Task: estimate the r2SCAN meta-GGA result for In on the Sn site (site 2 of 3) in ordered Sn0.3Ge0.1Si0.6 [#160] (sublattice concentration 1/12).
Answer: lattice parameter along the a axis 4.090 angstrom, unit-cell parameter c 50.70 angstrom, ⟨d⟩ from the doped site to its 4 NNs 2.556 angstrom and relative change in volume per atom -0.166 %